First-principles data

Formula & Symmetry & Case & Functional & Remark & Result \\
\hline
CoCl2(10-14) & - & reaction Co* + 2 Cl* + 2 Hacac(g) → Co vacancy + Co(acac)2(g) + 2 HCl(g) at a top Co atom (originally bonded to 5 Cl), 1.49 nm² surface cell & r2SCAN+rVV10 & this method missed its lab check on which materials etch; another spin state is close in energy & overall reaction energy per atom removed 2.27 eV \\
am-InGaZnO4 & - & Zn atom (neighbours O at 1.95, 1.97, 2.11 and 2.14 Å; nearest metal Zn at 2.74 Å; 2.6 Å from the defect) at an O vacancy (charge +1; the missing O was bonded to 1 Ga and 2 Zn; nearest metals Zn at 1.8 Å, Zn at 2.6 Å, Ga at 3.5 Å, Zn at 3.6 Å and Zn at 3.6 Å) & LAK on r2SCAN geometries & a learned potential made the glass; it may ionize in a larger cell; this form is never the stable one in HSE06 & net s spin on the atom (in its PAW sphere) 0.017 electrons; net p spin on the atom (in its PAW sphere) 0.023 electrons; net d spin on the atom (in its PAW sphere) 0.022 electrons \\
AlBr on Al-terminated Al3Ta(110) & - & - & detailed balance with unit sticking on r2SCAN+rVV10//rev-vdW-DF2 & the same calculation in rev-vdW-DF2 missed its lab check on binding energies; the surface itself rearranges; some starts fell apart, so it may be short-lived & log10 of the desorption rate constant in s⁻¹ (200 °C) -3.0; log10 of the desorption rate constant in s⁻¹ (300 °C) 0.3; log10 of the desorption rate constant in s⁻¹ (400 °C) 2.6 \\
Al(NEt2)3 adsorbed on hydroxylated α-Al2O3(0001), with 15.3 bridging OH per nm² & - & non-dissociative adsorption, θ = 0.73 nm⁻² & RPBE-D3//r2SCAN+rVV10 & not checked against measurements; counts from the monomer, though the vapour can be largely dimers; a bond of the surface opens & adsorption energy (negative if bound) -1.62 eV \\
calcium- and zirconium-codoped wurtzite GaN, with 8.33% and 8.33% of cation sites occupied, respectively & - & (0001) film, +2% epitaxial strain, one Ga40Ca4Zr4N48 SQS supercell & DFT-LDA & not checked against measurements & electromechanical coupling kt² 7.5 % \\
TiI4* → TiI3* + I* on Si-terminated C54-TiSi2(111) with 10.3 Cl/nm² preadsorbed & - & surface cell area 1.36 nm² & optB88-vdW//rev-vdW-DF2 & the same calculation in rev-vdW-DF2 missed its lab check on clean surfaces' barriers; the layer has a lower arrangement that the search missed; the surface itself rearranges; counts from the reactant's rearranged layer; the top may be too high, as its layer is in a higher form than the reactant's; may include a further rebuilding of the surface & energy of the transition state relative to the gas-phase reactant 0.58 eV \\
Si(111) terminated with one H per outermost Si atom & - & etch step (*Si)3SiH + HCl(g) → (*Si)3SiCl + H2(g) (HCl replacing H), 1.15 nm² surface cell & ωB97M-V//r2SCAN+rVV10 with a CCSD(T) cluster correction & not checked against measurements & adsorption energy before reaction (negative if bound) -0.12 eV; reaction energy (from the separated reactants to the separated products) -0.81 eV; reaction energy (from the separated reactants to the adsorbed products, before desorption) -0.86 eV; desorption energy of the gaseous product 0.04 eV \\
GaN & - & native N interstitial (N_i), charge +2, spin 1/2, about C1 symmetry, nucleus: Ga with 4 N at 1.91 to 1.96 Å, 4.64 Å from the atom with the most spin & DD-PBE0 on HSE06 geometries & the isotropic part lacks core polarization & isotropic ⁶⁹Ga hyperfine coupling a 11.1 MHz; axial ⁶⁹Ga hyperfine coupling b (A∥ = a + 2b) 1.46 MHz \\
t-Hf0.75Zr0.25O2 (space group P42/nmc) with uncompensated vacancies on 4.69% of the O sublattice & - & fully relaxed, single Hf24Zr8O61 SQS & DFT-LDA & the same calculation in r2SCAN+rVV10 missed its lab check & energy relative to the polar Pca21 phase 44.1 meV per formula unit \\
amorphous In-Ga-Zn oxide (In:Ga:Zn = 1:3:6) & - & In atom (neighbours O at 2.06, 2.11, 2.13, 2.18 and 2.22 Å; nearest metal Zn at 2.99 Å; 3.53 Å from the defect) at an O vacancy (charge +1; the missing O was bonded to 3 In and 1 Zn; nearest metals In at 2.3 Å, Zn at 2.5 Å, In at 2.5 Å, In at 2.6 Å and In at 3.0 Å) & r2SCAN meta-GGA & not checked against measurements; a learned potential made the glass; it may ionize in a larger cell; this method's Ga and In couplings were 30 to 70% too small in two measured radicals; the isotropic part lacks core polarization; this form is never the stable one in HSE06 & isotropic ¹¹⁵In hyperfine coupling 123 MHz; principal ¹¹⁵In hyperfine value (smallest in size) 121 MHz; principal ¹¹⁵In hyperfine value (middle in size) 122 MHz; principal ¹¹⁵In hyperfine value (largest in size) 125 MHz \\
gas-phase reaction ZnEt2(NMe3) → ZnEt2 + NMe3 & - & - & r2SCAN-D4//PBE0-D3(BJ) & not checked against measurements & bond dissociation enthalpy at 298 K 42.4 kJ/mol \\
Au & Fm-3m & vacancy-mediated jump of one Ni solute atom into an adjacent vacant Au site, d = 2.92 Å, Δ(x, y, z) = (0, 0.5, 0.5) in fractional coordinates & RPBE + a wind-force scattering model & the same calculation in r2SCAN missed its lab check; not relaxed in its magnetic state & electron-wind coefficient K, the wind's effective charge times the resistivity (negative if pushed along the electron flow) (current along the jump) -114 μΩ cm \\